Computed values

formula; symmetry; system; functional; surface energy [J/m2]
Ac3VN5; I4/mcm; (110) surface; r2SCAN; 1.05
triclinic strontium aluminum nitride (Sr3Al3N5); P-1; (21-2) slab; r2SCAN; 1.19
tetragonal ordered Ge0.5Si0.5S2; I-4; (112) slab; r2SCAN; 0.62
orthorhombic Ca3Au2Bi2 intermetallic; Cmmm; (131) slab; r2SCAN; 0.59
Er4Zr3O12; P-1; (20-1) surface; r2SCAN; 1.25
UFeGa; P-62m; (21-31) surface; r2SCAN; 1.49
orthorhombic indium fluoride (InF3); Cmcm; (110) slab; r2SCAN; 0.39
orthorhombic bismuth aluminum selenide (BiAlSe3); Ama2; (010) slab; r2SCAN+D4; 0.08
Cr3Si-type Nb3Si; -; (211) slab; r2SCAN; 2.11
tetragonal lithium mercury aluminum selenide (LiHg2AlSe4); I-4; (102) slab; r2SCAN+rVV10; 0.46
orthorhombic MgCoAl4 intermetallic; Pmma; (001) slab, no spin; r2SCAN; 1.30
monoclinic silver magnesium gallium selenide (AgMgGaSe3); P2_1; (100) slab; r2SCAN; 0.37
orthorhombic neodymium telluride (Nd3Te2); Pnma; (100) slab; r2SCAN; 0.72
tetragonal yttrium magnesium germanide (Y2MgGe2); P4/mbm; (210) slab; r2SCAN; 1.38
wolframite-type ZnMoO4; -; (111) slab; r2SCAN+U+rVV10; 0.84
orthorhombic sodium gadolinium copper sulfide (NaGd2CuS4); Cmcm; (001) slab; r2SCAN; 0.52
rhombohedral nickel boride (NiB4); R-3m; (11-23) slab, no spin; r2SCAN+rVV10; 2.49
Ti3IrN; Cmcm; (011) surface; PBEsol; 2.29
triclinic Tl3GeTe3; P-1; (110) slab; r2SCAN+rVV10; 0.24
tetragonal Sc3TaRu4 intermetallic; I4/mmm; (114) slab; r2SCAN; 2.36
hexagonal chromium aluminum carbide (Cr3AlC2); P6_3/mmc; (10-11) slab; r2SCAN; 1.82
rhombohedral Ba2Sr(AsO4)2; R-3m; (01-18) slab; r2SCAN; 0.67
triclinic Pd13Al2 intermetallic; P-1; (113) slab; PBEsol; 1.65
Zr3SnO8; P1; (1-11) surface; r2SCAN; 1.39
orthorhombic bismuth chromium oxide (BiCrO3); Pnma; (101) slab; r2SCAN; 1.18
TiCu4; Pnma; (010) surface; r2SCAN; 1.76
orthorhombic scandium hafnium silicide (Sc3HfSi8); Pmm2; (103) slab; r2SCAN; 1.45
orthorhombic Zr4CN; Imma; (101) slab; r2SCAN; 1.88
RuCuBe2; P4/mmm; (211) surface; r2SCAN; 2.78
tetragonal barium zirconium titanium oxide (Ba8ZrTi7O24); I4mm; (100) slab; r2SCAN; 1.13
rhombohedral Fe6CoAl intermetallic; R-3m; (21-31) slab; r2SCAN; 2.60
trigonal GeTe2; P-3m1; (01-12) slab; r2SCAN+rVV10; 0.34